Simulation summary

Within mBEEF, Au2Ag2La (Immm) (remark: doubtful: the cell and its end members may not have kept one structure) is found to have a LaAu4–LaAg4 mixing energy (I4/mmm endmembers as reference) of -44.89 meV per atom.

LaAg3Au (Imm2) was studied in DFT (PBEsol) (remark: doubtful: the cell and its end members may not have kept one structure), where its LaAu4–LaAg4 mixing energy (I4/mmm endmembers as reference) equals -22.36 meV per atom.